First-principles data

Compound & Functional & Remark & Result \\
\hline
amorphous Si$_{0.65}$La$_{0.29}$Al$_{0.06}$O$_{1.82}$ & a learned potential & - & density ρ 3.521 g/cm^3; number density of atoms 67.013 atoms/nm³; average coordination number of the cations 4.856 \\
amorphous silicon aluminum oxynitride (Si$_{0.92}$Al$_{0.08}$O$_{0.356}$N$_{1.069}$) & r²SCAN+rVV10 & a learned potential made the glass & density ρ 2.955 g/cm^3; E 212.892 GPa; average coordination number of the cations 4.020; avg. bond length 1.731 angstrom; formation energy per atom (E$_{form}$) -1.493 eV/atom \\
amorphous Si$_{0.54}$Mg$_{0.3}$Al$_{0.16}$O$_{1.62}$ & a learned potential & - & density ρ 2.525 g/cm^3; number density of atoms 75.612 atoms/nm³; average coordination number of the cations 4.251 \\
amorphous S$_{0.54}$Ge$_{0.32}$Sn$_{0.14}$ & r²SCAN+rVV10 & a learned potential made the glass & density ρ 3.85 g/cm^3 \\
amorphous Al$_{0.39}$Hf$_{0.37}$Nb$_{0.24}$O$_{1.93}$ & r²SCAN+rVV10 & a learned potential made the glass & density ρ 6.20 g/cm^3 \\
amorphous In$_{0.6}$Ga$_{0.17}$Zn$_{0.13}$W$_{0.1}$O$_{1.58}$ & r²SCAN+rVV10 & a learned potential made the glass & density ρ 6.609 g/cm^3; E 105.365 GPa; average coordination number of the cations 5.350; avg. bond length 2.081 angstrom; formation energy per atom (E$_{form}$) -1.872 eV/atom \\
amorphous Bi10Te90 oxide & r²SCAN+rVV10 & a learned potential made the glass & density ρ 5.874 g/cm^3; E 47.379 GPa; average coordination number of the cations 4.276; avg. bond length 2.033 angstrom; formation energy per atom (E$_{form}$) -1.116 eV/atom \\
amorphous Ti$_{0.38}$Hf$_{0.31}$Si$_{0.25}$Ta$_{0.06}$O$_{2.03}$ & r²SCAN+rVV10 & a learned potential made the glass & density ρ 5.480 g/cm^3; E 106.436 GPa; average coordination number of the cations 5.366; avg. bond length 1.935 angstrom; formation energy per atom (E$_{form}$) -3.299 eV/atom \\